TaMnCo2 (Fm-3m); r2SCAN; volume per atom: 13.2 Å3/atom
HfTi2SiC4 (P3m1), (11-20) surface, 8.4 Å film; HISS; computed band gap: 1.71 eV
tetragonal AuAlS$_{2}$ (P4$_{2}$/m); PBEsol; stiffness matrix element C13: 8.25 GPa; stiffness matrix element C33: 72.23 GPa; stiffness matrix element C44: 6.28 GPa; ν$_{VRH}$: 0.241; v$_{L}$ (polycrystal): 2.187 km/s; polycrystalline shear wave velocity: 1.278 km/s
tetragonal RbLiSe (P4/nmm), neutral H interstitial defect (H$_{i}$), supercell size: 24 atoms; PBEsol (remark: doubtful); largest local magnetic moment (spin contribution): 0.230 μB
HfTi4S10 (P-3m1), neutral S vacancy (site 3 of 5), 45-atom cell, from the pure elements; r2SCAN+D3(BJ); E$_{form}$: 2.43 eV
TiRu2Si (Fm-3m), (110) surface, 10.5 Å film; r2SCAN+SOC; density of electronic states g(E) within roughly 0.2 eV on either side of the Fermi level: 0.387 states/eV per atom
monoclinic ordered In$_{0.375}$Al$_{0.625}$P$_{0.75}$As$_{0.25}$ (Pm), Pb atom occupying an In lattice site (Pb$_{In}$) (site 2 of 3), 1/6 substitution; SevenNet-l3i5+D3(BJ) (machine-learned potential); substitution energy E$_{sub}$: 0.97 eV
Ti2WNbO8 (Cmm2, No. 35); PBEsol+DMFT; largest persistent d-electron local moment in the paramagnet: 0.159 μB; largest instantaneous d-shell magnetic moment: 1.409 μB